DFT results

clean monoclinic HfO2(-111), ordered monolayer of the thiol C11H22S (R-SH → RS* + H*, R = undec-10-enyl, H* on a surface anion), coverage 2.29 molecules nm⁻², 1 per surface cell / rev-vdW-DF2 / n(gauche) for the tail bonds: 0 per cell / average number of molecule–surface bonds: 2 per molecule / mean S_ads–Hf_surf bond length: 2.75 Å
clean Ru(0001), Cl atom (bonded to Si; one of 4 alike) of intact adsorbed Si2Cl6, surface concentration Γ = 0.99 nm⁻² / r2SCAN ΔSCF on r2SCAN+rVV10 geometries (remark: not checked against measurements; at best metastable, as a reacted form is lower; a charge-transfer final state, so the main line may lie higher) / BE(Cl 2p3/2) + Φ(adsorbate-free surface) − BE(Cl 2p3/2, Cl bonded to Si in Si2Cl6 gas): -0.91 eV / final-state relaxation contribution to the Cl 2p3/2 chemical shift from chlorine bonded to silicon in the free Si2Cl6 molecule, vacuum-referenced by adding the adsorbate-free surface's work function: -1.88 eV
amorphous InGaZnO4, O atom (neighbours Ga at 1.85 Å (which has 4 O), In at 2.13 Å (5 O), In at 2.22 Å (6 O)), defect-free, quenched sample 1, rearranged to a lower form, 1 eV broadening, energy scale calibrated to ZnO's measured peak / r2SCAN with half a core hole (remark: such values missed their lab check; a learned potential made the glass) / photon energy at which the O K-edge absorption cross section first reaches 0.25 Mb: 531.46 eV / O K-edge absorption centroid position in the 528–548 eV window: 538.49 eV / O K-edge XANES peak energy (peak 1 of 3): 533.3 eV / O K-edge NEXAFS peak energy (2nd peak out of 3): 535.5 eV / E_peak (O K-edge absorption, peak 3 of 3): 539.3 eV
conversion of adsorbed Al(CH3)3F and adsorbed IrF5 into adsorbed Al(CH3)2F and adsorbed Ir(CH3)F5 on Al/Ir-terminated IrAl(110) / harmonic transition-state theory on rev-vdW-DF2 (remark: this method missed its lab check on barriers; probably too high; only an estimate, as no saddle converged) / log10 of the forward rate constant in site⁻¹ s⁻¹ at 200 °C and unit coverages: -3.1 / log10 of the forward rate constant in site⁻¹ s⁻¹ at 300 °C and unit coverages: -0.1 / log10 of the forward rate constant in site⁻¹ s⁻¹ at 400 °C and unit coverages: 2.1 / log10(k_rev/s⁻¹) at 300 °C, per site at unit coverages: 5.3
beta-trisilicon tetranitride, hydrogen-carbon pair (H_i–C_Si), in the q = +1 charge state / r2SCAN / atoms-in-molecules (AIM) charge of one nitrogen atom 1.5 Å from the defect's center: -1.81 e / atoms-in-molecules (AIM) charge of one nitrogen atom 1.7 Å from the defect's center: -1.99 e / atoms-in-molecules (AIM) charge of one nitrogen atom 1.8 Å from the defect's center: -1.85 e / atoms-in-molecules (AIM) charge of one nitrogen atom 2.0 Å from the defect's center: -1.81 e / atoms-in-molecules (AIM) charge of one silicon atom 2.5 Å from the defect's center: 3.06 e / atoms-in-molecules (AIM) charge of one nitrogen atom 2.8 Å from the defect's center: -2.30 e
amorphous Ga2O3, O atom (neighbours Ga at 1.77 Å (which has 4 O), Ga at 1.89 Å (5 O), Ga at 1.96 Å (3 O); 3.34 Å from the defect) at an O vacancy holding one H (charge -1; as H on metal; the missing O was bonded to 3 Ga; nearest metals Ga at 1.7 Å, Ga at 1.9 Å, Ga at 2.3 Å, Ga at 3.4 Å and Ga at 3.6 Å) / HSE06 ΔSCF on r2SCAN geometries (remark: not checked against measurements; a learned potential made the glass; metals trap two of the electrons, and in HSE06 such forms are almost never as stable as charge +1; without the cell's charged background, about 0.2 eV higher per unit of positive charge) / ΔBE(O 1s) relative to the O mean in the defect-free film: -0.85 eV
Si-N bond-breaking reaction in wet etching of silicon nitride by aqueous HF plus H3O⁺ (cluster model Si(NHSiH3)2(NH2)-NH2), explicit solvation by 3 extra waters, 1 molar etchant in preassociated form, associative channel / LC-ωPBE-D3(BJ)/SMD//B3LYP-D4 (remark: this method missed its lab check; rough, as its top isn't a saddle; ωB97M-V's Si-N barriers are far below those from measured etch rates) / Δ‡G at 25 °C (greatest increase from the reactants or any preceding local minimum): 45.2 kJ/mol / log10 of the per-bond transition state theory rate in s⁻¹ at 25 °C with 1 M preformed etchant complex: 4.9
the reaction CH2CH2CHC* → CHCH2CHC* + H* on Rh(211) / harmonic transition-state theory on rev-vdW-DF2 (remark: this method missed its lab check on barriers) / log10 of the forward rate constant in s⁻¹ at 200 °C: 9.3 / log10 of the forward rate constant in s⁻¹ at 300 °C: 10.0 / log10 of the forward rate constant in s⁻¹ at 400 °C: 10.4 / log10(k_rev/s⁻¹) at 300 °C, per site at unit coverages: 7.5
pristine GaSb (110) facet / r2SCAN ΔSCF on r2SCAN+rVV10 geometries (remark: the substrate's Sb line converged slowly; its calibration, in a metal, may not carry over) / Sb 3d5/2 binding energy (interior line, about 5 Å deep, referenced to the vacuum level, calibrated to one measured line): 532.45 eV
the aqueous cleavage of the Si-N bond of Si(NH2)2F-NHSiH3 (a cluster model of silicon nitride) by F⁻, 2 further explicit waters, etchant at 1 mol/L, associative path / r2SCAN-D4/SMD//B3LYP-D4 (remark: this method missed its lab check) / ΔG of the reactant complex vs. separated reactants (25 °C): 17.8 kJ/mol / first transition-state free energy with respect to infinitely separated reactants (silicon–oxygen bond formation and hydrogen transfer, 25 °C): 68.8 kJ/mol / relative Gibbs energy of intermediate 1 (adduct, 25 °C, separated reactants = 0): 32.4 kJ/mol / Gibbs free energy of TS2 (2 H transfers) relative to the separated reactants at 25 °C: 33.7 kJ/mol / Gibbs free energy change from the separated reactants to the second intermediate, an adduct, at 25 °C: -18.6 kJ/mol / G_rel of the 3rd TS (Si-F bond-forming step, T = 25 °C, zero at separated reactants): 50.5 kJ/mol
amorphous In-Ga-Zn oxide (In:Ga:Zn = 4:2:3), O atom (bonded to 1 In and 2 Ga; 3.01 Å from the defect) at an O vacancy holding one H (charge -1; as H on metal; the missing O was bonded to 3 In; nearest metals In at 1.4 Å, In at 2.1 Å, In at 2.3 Å, Zn at 2.9 Å and Zn at 3.3 Å) / r2SCAN (remark: not checked against measurements; a learned potential made the glass; it may ionize in a larger cell; metals trap two of the electrons, and in HSE06 such forms are almost never as stable as charge +1; without the cell's charged background, about 0.2 eV higher per unit of positive charge; with the core hole its sign may differ) / O 1s binding energy shift without final-state effects, relative to the O average in the defect-free film: -0.16 eV / initial-state oxygen 1s core-electron binding energy minus that of the same atom without the defect: 0.00 eV
carbon-doped oxide (SiCOH) with one CH3 for every three Si (amorphous Si30C10O55H30 model), one triplet O2 molecule, at rest in the deepest energy well of a single cell, centered 2.75 Å from the closest atom of the undisturbed matrix, with a closest contact of 2.55 Å between O and H / r2SCAN+rVV10 (remark: the glass is a bond-switching model; the search can miss sites where the gas takes an electron or reacts) / overall charge on the molecule by Bader partitioning: -0.02 e / ratio of the molecule's spin magnetic moment to its gas-phase value: 0.99 / bond distance within the molecule: 1.225 Å / maximum displacement magnitude among the glass matrix atoms: 0.11 Å / glass deformation energy E_def: 0.00 eV
wurtzite ZnO alloyed with Mg at 50% of cation sites, where Mg-containing and Mg-free basal cation planes alternate, σ = 0, Zn24Mg24O48 supercell, monodomain / r2SCAN (remark: not checked against measurements) / 33 component of the piezoelectric stress tensor e: 1.49 C/m² / 31 component of the piezoelectric stress tensor e: -0.60 C/m² / 15 component of the piezoelectric stress tensor e: -0.44 C/m² / thin-film piezoelectric stress constant e31,f (clamped): -1.44 C/m²
a-Al2O3 (7.2 OH/nm²), reaction O-[C10H23Si]* + MoCl5 → O-MoCl4* + [C10H23Si]Cl at a full inhibitor layer of (dimethylamino)dimethyl(octyl)silane (bound by SiMe2(nOct)(NMe2) + H* → SiC10H23* + C2H7N; 2.7 per nm²), less one molecule per cell,, 1.11 nm² periodic slab, gas held at 10 Pa / transition-state theory on HSE06-D3(BJ)//r2SCAN+rVV10 (remark: not checked against measurements; an unconfirmed saddle; energies may be too low, as the slab itself rearranged; one patch of a glass that a learned potential made; the separated products may be too high; the slab has a lower form; with estimated vibrations) / log10 of net reaction events per site per second at 250 °C, disregarding competing reactions: -2.8 / log10 of net reaction events per site per second at 400 °C, disregarding competing reactions: -2.5 / log10 of net reaction events per site per second at 550 °C, disregarding competing reactions: -2.3
α-germanium monoselenide [Pnma, no. 62], interstitial aluminum atom (Al_i), dopant-favourable growth limit, μ_Al − μ_Al(elemental) = -1.81 eV / r2SCAN+rVV10 with HSE06 band edges (remark: a lower state may be missing; not checked against measurements) / energy of formation for net charge +3 with the electron chemical potential at the VBM: 0.92 eV / energy of formation for net charge +2 with the electron chemical potential at the VBM: 1.76 eV / energy of formation for net charge +1 with the electron chemical potential at the VBM: 1.87 eV / energy of defect formation with the Fermi level at the gap centre: 2.55 eV
Ti:HfO2 in the non-polar Pbcn phase, 6.25% Ti on cation sites, coherent with the (111) plane of the polar phase at +1% biaxial strain, in its own most stable orientation, one SQS supercell (Hf30Ti2O64) / HSE06 on r2SCAN+rVV10 geometries (remark: not checked against measurements) / energy of the highest filled state with respect to the polar Pca2_1 film's, with the anions as the alignment reference: -0.24 eV / lowest unoccupied level relative to that of the polar Pca21 film, aligned at the anions: 0.31 eV
amorphous 1:1:2 indium-gallium-zinc oxide, O atom (bonded to 1 In and 3 Zn at 1.94 to 2.25 Å), pristine, quenched model 3 / r2SCAN with semicore states (remark: such values missed their lab check; a learned potential made the glass) / ¹⁷O C_Q: -1.49 MHz
complex between the products Si(OCH3)3(CH2CH2CH2) and Si(OH)(OSiH3)3 of the gas-phase reaction of Si(OCH3)3(CH2CH2CH3) with Si(O)(OSiH3)3, doublet; second reactant: a molecular model of a non-bridging oxygen, which is an Si-O radical; surface modeled: silica / PBE0-D3(BJ)//ωB97X-D3(BJ) (remark: not checked against measurements) / enthalpy relative to the separated reactants at 298 K: -137.0 kJ/mol
a free-standing (011) film of 8 cation layers cut from polar orthorhombic (Pca21) Hf0.5Zr0.5O2, polar axis c, Hf and Zr in alternate planes, with 1 NH3 taken up on each face per 37 Å² cell / r2SCAN+rVV10 (remark: not checked against measurements; it may have no barrier to the lower form; sensitive to the arrangement of H; only metastable) / vacuum level offset ΔE_vac (positive polar face minus negative polar face): -2.07 eV
defect-free O site near the all-amorphous interface of Al2O3 on InGaZnO4, 2.5 Å into the amorphous InGaZnO4 from interface 2, total charge +1, reaction: O-H → H on another O, sought towards the channel's middle / r2SCAN (remark: one path at one site in one model; only H's modes are counted; not checked against measurements) / ZPE(TS) − ZPE(initial state), H isotope: -0.138 eV / ZPE correction to the forward barrier (D): -0.098 eV / zero-point vibrational energy correction to the reverse activation barrier, ordinary hydrogen (¹H): -0.144 eV / ΔE_ZPE,rev (D): -0.102 eV / reaction ZPE change, products minus reactants, with ¹H: 0.006 eV / ΔE_ZPE (reaction, D): 0.004 eV
the reaction CHCOH* → CHCO* + H* on Cu(111) / harmonic transition-state theory on RPBE//rev-vdW-DF2 (remark: a much lower path may exist) / log10 of the forward rate constant in s⁻¹ at 200 °C: 3.0 / log10 of the forward rate constant in s⁻¹ at 300 °C: 5.0 / log10 of the forward rate constant in s⁻¹ at 400 °C: 6.5 / log10(k_rev/s⁻¹) at 300 °C, per site at unit coverages: 0.0 / log10 γ at 300 °C, γ = reaction probability per gas-surface collision: -3.3
NO/W(110) / RPBE//rev-vdW-DF2 (remark: the same calculation in rev-vdW-DF2 missed its lab check on binding energies; some starts fell apart, so it may be short-lived) / Gibbs adsorption energy within the harmonic approximation at 200 °C and 10 Pa: -1.76 eV / Gibbs adsorption energy within the harmonic approximation at 300 °C and 10 Pa: -1.50 eV / Gibbs adsorption energy within the harmonic approximation at 400 °C and 10 Pa: -1.24 eV
AuAl [P21/m] / r2SCAN + SOC (remark: not checked against measurements) / ρλ product (constant mean free path), xx, along a: 20.1 ×10⁻¹⁶ Ω m² / ρyy λ along b in the constant-mean-free-path approximation: 15.4 ×10⁻¹⁶ Ω m² / (ρλ)_zz, constant mean free path: 9.97 ×10⁻¹⁶ Ω m² / ρ·λ figure of merit, xz component (constant mean free path): 0.913 ×10⁻¹⁶ Ω m² / (ρ₀λ)_avg, average over transport directions, constant mean free path: 13.9 ×10⁻¹⁶ Ω m²
Al substituting for Zr paired with an O vacancy at the 180° domain wall on (100) in polar orthorhombic (Pca2₁) ZrO2, with the tetragonal pattern reversed and the polar layers in register, charge +1, defect at (0, 0, 0) and (0.25, -0.25, 0.25) of the non-polar parent's cell, 3-fold O site, one defect per 51 Å² of wall / LDA on r2SCAN+rVV10 geometries (remark: not checked against measurements; the defect changes its form as the wall passes; uncorrected for its images' field, which can attract the wall) / magnitude of the defect energy difference between the two domains: 0.015 eV